Crystal  Symmetry  System  Method  Remark  Result
cesium indium oxide (CsInO2)  I-42d  -  HSE  -  volume 21.2 Å³ per atom
Ba2Si3O8  P21/c  -  r²SCAN+U ΔSCF, scaled to measurement  -  estimated energy of Ce³⁺'s lowest 4f-5d absorption 3.98 eV
CsTa2O5F  P41212  -  r²SCAN  -  formation energy -3.15 eV per atom
sodium tantalum sulfide (NaTaS2)  P-6m2  -  r²SCAN  -  formation energy -1.36 eV per atom
silver vanadium oxide (AgVO4)  C2/c  -  r²SCAN  -  formation energy -1.40 eV per atom
Ti-Mo-Ru compound Ti2Mo2Ru  R-3m  -  r²SCAN  -  mean energy of a set of vacancies 3.21 eV
Ni-Zn compound NiZn3  P63/mmc  (0001) facet, no spin  r²SCAN  -  work function 4.69 eV
silver copper iodide (AgCu3I4)  Pmn21  hydrogen in an interstitial position  the study of a defect in HSE06 (with r²SCAN's lattice and size correction)  -  defect's donor level by HSE06, below the conduction-band bottom 2.20 eV; defect's acceptor level by HSE06, above the valence-band top 0.83 eV; defect's deepest level by HSE06, from the nearer band edge 0.83 eV; formation energy of interstitial H⁺ at the valence-band top, from H2 gas, by HSE06 1.78 eV
Mn-Rh-Au-Sn compound Mn5Rh4Au4Sn  Pmmn  -  r²SCAN  -  bulk modulus 156 GPa
lithium palladium sulfide (Li2PdS)  F-43m  -  r²SCAN  -  density 4.78 g/cm³; energy above competing phases 395 meV/atom; cohesive energy 3.28 eV/atom
magnesium pyrosulfate  P-1  -  DD-RSH-CAM  -  calculated excess of the least direct gap over the band gap by DD-RSH-CAM 0.00 eV
titanium tin oxide (TiSn5O12)  P2/c  gap: HSE06, wavelength: 589, thickness: 500  r²SCAN+rVV10 with independent particles and HSE06's gap, where absorption reaches 1 per μm  by direct transitions alone, 0.20 eV above the indirect gap  photon energy at which absorption reaches 1 per μm 4.13 eV